wurtzite Zn0.67Mg0.33O with Be on 16.7% of the cation sites, stress-free, one quasi-random Zn24Mg16Be8O48 cell, uniform polarization reversal through the layered hexagonal structure by LDA (remark: not checked against measurements) => switching barrier 105.6 meV per formula unit, energy of the reversed state relative to the start, with the dopants left in place -0.6 meV per formula unit, spontaneous polarization (half the charge switched along c) 88.8 μC/cm²
the gas-phase dissociative ionization e⁻ + AsF5 → AsF4⁺ + F + 2 e⁻ by B2GP-PLYP-D3(BJ)//ωB97X-D3(BJ) (remark: not checked against measurements) => thermochemical threshold energy at 0 K 13.68 eV
3C-SiC (space group F-43m), substitutional Ti impurity at the Si site, using elemental reference phases for the atomic chemical potentials by r²SCAN with HSE06 band edges (remark: not checked against measurements) => formation energy with Fermi level in mid gap 1.02 eV, most stable charge with Fermi level in mid gap 0.00 e
amorphous InGaZnO$_4$, O atom (bonded to 2 In and 1 Ga at 1.85 to 2.13 Å), melt-quench model no. 5, without defects by r2SCAN (remark: such values missed their lab check; a learned potential made the glass) => quadrupole coupling C_Q of ¹⁷O 5.09 MHz, field-gradient asymmetry η 0.45
Mg in place of one Ti atom 1.3 Å below the Al-terminated γ-TiAl(110) surface, indices of the four-atom cell by RPBE on rescaled rev-vdW-DF2 geometries (remark: the same calculation in rev-vdW-DF2 missed its lab check on pure metals) => substitution energy (Mg taken from solid Mg, Ti returned to solid Ti) 0.68 eV, segregation energy (from the like site 4.2 Å deep, negative if this site is favored) -0.13 eV
MgO, substitutional Ba impurity at the Mg site, neutral charge state by HSE06 (partly with r²SCAN force constants) + T-matrix and Boltzmann transport (remark: the same calculation in r2SCAN missed its lab check) => threshold defect concentration (lowering the lattice thermal conductivity at 300 K by 10%) 1.3e+19 cm⁻³, threshold defect concentration (lowering the lattice thermal conductivity at 300 K by 50%) 1.9e+20 cm⁻³
bare W(110), reaction SiH2I2 → SiH2I* + I* at a full inhibitor layer of aniline (bound by aniline → C6H6N* + ½ H2; 2.0 per nm²), less one molecule per cell,, 1.48 nm² cell, gas at 10 Pa by transition-state theory on rev-vdW-DF2//r²SCAN+rVV10 (remark: not checked against measurements; an upper limit; with estimated vibrations) => log10 of the reaction probability per collision (400 °C) 0.0
yttrium-doped ZrO$_2$ in the polar Pca2_1 phase, Y on 6.25% of cation sites with compensating V_O on 1.56% of O sites, Zr$_{30}$Y$_2$O$_{63}$ SQS (one configuration), (001) film strained biaxially by -2%, collective polarization reversal, o-t-o path by HSE06 on r²SCAN+rVV10 geometries (remark: not checked against measurements) => switching barrier 30.0 meV per formula unit
clean Ru(0001) surface, reaction Ru(EtCp)2 → C14H17Ru* + H* (by C-H scission; Ru(EtCp)2 = bis(ethylcyclopentadienyl)ruthenium) at a full inhibitor layer of thiophene (bound by thiophene → C4H4S*; 2.5 per nm²), surface cell area 1.57 nm² by r²SCAN+rVV10 => Bader charge of the reacting Ru atom at the transition state 0.16 e, Bader charge of the reacting C atom at the transition state -0.27 e, Bader charge of the reacting H atom at the transition state -0.01 e
•N≡Ga3 center near the SiO$_2$ interface with polar Al$_{0.25}$Ga$_{0.75}$N surfaces, 1.1 Å into the Al$_{0.25}$Ga$_{0.75}$N from its (000-1) nitrogen-face interface with SiO$_2$ (interface 2) by HSE06 (remark: one site in one model; this method failed its lab check on Si and SiC) => transition level above valence band of Al0.25Ga0.75N (0/-1) 1.94 eV
gas-phase dissociative ionization e⁻ + SeMe(SH) → Se(SH) + CH3⁺ + 2 e⁻ by ωB97M-V//ωB97X-D3(BJ) (remark: not checked against measurements) => thermochemical threshold energy at 0 K 12.12 eV
amorphous In-Zn-O with In:Zn = 1:2, 10 non-hydroxyl O atoms (those within 4 Å of the defect) at interstitial H (charge -1; as a hydroxyl; nearest metals Zn at 2.3 Å, Zn at 2.6 Å, Zn at 2.6 Å, Zn at 2.6 Å and Zn at 2.7 Å) by r2SCAN (remark: not checked against measurements; a learned potential made the glass; it may ionize in a larger cell; metals trap two of the electrons, and in HSE06 such forms are almost never as stable as charge +1; without the cell's charged background, about 0.2 eV higher per unit of positive charge) => mean initial-state O 1s binding-energy shift (relative to the same atoms without the defect) -0.03 eV
anatase TiO2 with 1 Sr for Ti and 2 F for O in 16 formula units, lowest arrangement found, stress-free, space group P-4m2, the ideal anatase cell's axes a ≤ b by PBEsol (remark: not checked against measurements) => lattice constant a 3.775 Å, lattice constant b 3.775 Å, lattice constant c 10.025 Å, volume per formula unit 35.71 Å³
TiN (100), bare, MoCl5 adsorbed on a full inhibitor layer of acetic acid (bound by AcOH → C2H3O2* + ½ H2; 5.6 per nm²), supercell area 1.78 nm², p$_{gas}$ = 10 Pa by transition-state theory on optB88-vdW//r²SCAN+rVV10 (remark: not checked against measurements; each molecule is taken to wait as the bound ion; the adsorbed precursor is ionized, so this holds only at about one per cell; with estimated vibrations) => log10 of the equilibrium fractional coverage by the intact molecule, ignoring reactions (400 °C) -0.9
amorphous oxide with a metal composition of In:Ga:Zn = 4:1:1, O atom (neighbours Zn at 2.02 Å (which has 4 O), In at 2.13 Å (5 O), In at 2.23 Å (5 O), In at 2.26 Å (5 O); 2.54 Å from the defect) at interstitial H (charge -1; as H on metal; nearest metals In at 1.8 Å, In at 2.0 Å, In at 2.9 Å, In at 3.0 Å and Ga at 3.0 Å) by LAK ΔSCF on r²SCAN geometries (remark: not checked against measurements; a learned potential made the glass; usually not the lowest form at this charge; without the cell's charged background, about 0.2 eV higher per unit of positive charge) => core-level O 1s binding-energy shift (relative to its element's mean in the defect-free film) -0.64 eV
tetragonal ZrH$_2$ by r²SCAN + Boltzmann transport with electron-phonon scattering (remark: this method missed its lab check on Hall coefficients for a constant mean free path) => ordinary weak-field Hall coefficient at 295 K (negative if electron-like) (field along a) -5.62 ×10⁻¹⁰ m³/C, ordinary weak-field Hall coefficient at 295 K (negative if electron-like) (field along c) -12.9 ×10⁻¹⁰ m³/C, ordinary weak-field Hall coefficient at 295 K (negative if electron-like) (averaged over directions) -8.04 ×10⁻¹⁰ m³/C, phonon-limited Hall mobility at 295 K (from the means over directions) 54 cm²/(V s)
hydroxylated (-111) surface of monoclinic HfO$_2$ with 2.3 terminal OH/nm² and 2.3 bridging OH/nm², band of the O-H stretch of hydrogen-bonded OH bonded to two Hf (one mode per cell) at the reacting site after the step O-H* + SiMe3(NMe2) → O-SiMe3* + HNMe2, 1.3 nm² surface cell by r²SCAN+rVV10 (remark: such values missed their lab check in r2SCAN+rVV10; the product may have lower forms; rough for a hydrogen-bonded group) => anharmonic wavenumber (Morse estimate) 2984 cm-1
single gas-phase pair of neutral S and Mo atoms, lowest state found, referenced to the free atoms by scalar-relativistic MP2 (remark: not checked against measurements) => interaction energy (0.6 Å apart) 717.6 eV, interaction energy (0.7 Å apart) 442.2 eV, interaction energy (0.8 Å apart) 280.2 eV, interaction energy (0.9 Å apart) 176.7 eV, interaction energy (1 Å apart) 109.3 eV, interaction energy (1.1 Å apart) 67.77 eV
amorphous In-Ga-Zn oxide (In:Ga:Zn = 1:3:2), Zn atom (bonded to 4 O; 3.90 Å from the defect) at an O vacancy holding one H (charge -1; as H on metal; the missing O was bonded to 1 Ga and 3 Zn; nearest metals Ga at 1.6 Å, Zn at 1.6 Å, Ga at 2.0 Å, Ga at 3.2 Å and Ga at 3.3 Å) by r2SCAN (remark: not checked against measurements; a learned potential made the glass; it may ionize in a larger cell; metals trap two of the electrons, and in HSE06 such forms are almost never as stable as charge +1; without the cell's charged background, about 0.2 eV higher per unit of positive charge; with the core hole its sign may differ) => initial-state Zn 1s binding-energy shift (relative to its element's mean in the defect-free film) -0.12 eV, initial-state Zn 1s binding-energy shift (relative to the same atom without the defect) 0.13 eV
gas-phase dissociative electron attachment e⁻ + APTES → CH3CH2OSi(O)(OCH2CH3)CH2CH2CH2NH2⁻ + C2H5, parent molecule: (3-aminopropyl)triethoxysilane by PBE0-D3(BJ)//ωB97X-D3(BJ) (remark: not checked against measurements) => thermochemical threshold energy at 0 K 0.42 eV
H$_2$SO$_4$-facilitated water attack on cluster-modeled SiO$_2$ (Si(OH)$_2$F-OSi(OH)$_3$) with Si-O bond rupture in an aqueous medium, 3 more waters included explicitly, 1 mol dm⁻³ etchant with its components already associated, proceeds associatively by ωB97M-V/SMD//B3LYP-D4 (remark: this method missed its lab check) => Gibbs energy of the reactant complex relative to the separated reactants (25 °C) 6.6 kJ/mol, Gibbs energy of the first transition state relative to the separated reactants (Si-O forms, 25 °C) 52.2 kJ/mol, Gibbs energy of the first intermediate relative to the separated reactants (adduct, 25 °C) 39.7 kJ/mol, Gibbs energy of the second transition state relative to the separated reactants (H transfer, 25 °C) 63.2 kJ/mol, Gibbs energy of the second intermediate relative to the separated reactants (adduct, 25 °C) 52.9 kJ/mol, Gibbs energy of the third transition state relative to the separated reactants (H transfer, 25 °C) 60.6 kJ/mol
GaP (space group F-43m), Tl replacing Ga at the coherent twin interface with (111) twin plane, rotation-type twin, total supercell charge 0 by r²SCAN (VASP) => Bader charge of Tl (on the site nearest the fault plane) 0.5 e, shortest Tl-P distance (on the site nearest the fault plane) 2.544 Å, displacement of Tl off its site (on the site nearest the fault plane) 0.01 Å, Bader charge of Tl (far from the fault) 0.5 e, shortest Tl-P distance (far from the fault) 2.540 Å, displacement of Tl off its site (far from the fault) 0.00 Å
gaseous ClO, name: chlorine monoxide by r²SCAN-D4//ωB97X-D3(BJ) => adiabatic ionization energy 10.67 eV
clean Mo(110) surface, Cl atom (in BCl2; bonded to B, and to 2 Mo of the surface) of the adsorbed product of the step BCl3 → BCl2* + Cl*, adsorption density 0.89 nm⁻² by r²SCAN+rVV10 (remark: the product may have lower forms) => bond length Cl-B 1.92 Å, shortest bond length Cl-Mo (to the surface) 2.58 Å, longest bond length Cl-Mo (to the surface) 2.69 Å, height above the adsorbate-free surface's top heavy atom 2.3 Å
a 4-atom Al cluster on monolayer WS2, lowest heaped or upright form by r²SCAN+rVV10 => shortest Al-Al distance within the cluster 2.48 Å, shortest distance to a surface S atom 2.41 Å, net Bader charge on the cluster 1.18 e, net Hirshfeld spin moment on the cluster 0.0 μB, adhesion energy against the free cluster frozen in this shape (positive if bound) 1.39 eV
amorphous In-Zn oxide (In:Zn = 2:1), O atom (bonded to 2 In and 1 Zn; 3.17 Å from the defect) at interstitial H (charge -1; as H on metal; nearest metals Zn at 1.7 Å, In at 2.0 Å, Zn at 2.7 Å, In at 2.8 Å and In at 3.2 Å) by LAK on r²SCAN geometries (remark: such values missed their lab check; a learned potential made the glass; usually not the lowest form at this charge) => quadrupole coupling C_Q of ¹⁷O 2.47 MHz
B-Nb$_2$O$_5$ (space group C2/c), Ti at an interstitial site by r2SCAN (remark: this charge state isn't settled) => Bader charge of the Ti atom (defect charge +2) 2.16 e
amorphous Ga-Zn-O with Ga:Zn = 1:1, O atom (bonded to 1 Ga and 2 Zn; 3.27 Å from the defect) at an O vacancy holding one H (charge -1; as H on metal; the missing O was bonded to 2 Ga and 2 Zn; nearest metals Ga at 1.3 Å, Zn at 1.8 Å, Zn at 2.1 Å, Zn at 3.2 Å and Zn at 3.4 Å) by LAK on r²SCAN geometries (remark: such values missed their lab check; a learned potential made the glass; metals trap two of the electrons, and in HSE06 such forms are almost never as stable as charge +1) => quadrupole coupling C_Q of ¹⁷O 3.82 MHz
loss of H⁺ from [NbOCl$_2$(OH)$_2$(H$_2$O)]⁻ to give [NbOCl$_2$(OH)$_3$]²⁻ in aqueous solution by ωB97M-V/SMD//B3LYP-D4 with no outer waters and a literature proton hydration energy (remark: this method missed its lab check; the method's mean absolute error on like measurements is 4.1 log units) => pKa at 25 °C 5.0, standard Gibbs energy of reaction at 25 °C 28.3 kJ/mol
Nb(110) with one top-layer Nb atom replaced by Ru by rev-vdW-DF2 => height of Ru above the clean surface's top atoms -0.23 Å, displacement of Ru from the lattice site 0.23 Å, distance from Ru to the nearest Nb 2.58 Å, Bader charge of Ru -1.12 e, largest displacement of a host atom 0.05 Å
HfSiO$_4$ (space group I4$_1$/amd), substitutional P impurity at the Si site, charge state +1, D$_{2d}$ symmetry by HSE06 at r²SCAN's lattice => mean distance from P to 4 O neighbours (for the defect's P) 1.539 Å
gas-phase dissociative ionization e⁻ + Ta(O)H(OiPr)2 → TaO(OiPr)2 + H⁺ + 2 e⁻ by r²SCAN-D4//ωB97X-D3(BJ) (remark: not checked against measurements) => thermochemical threshold energy at 0 K 17.02 eV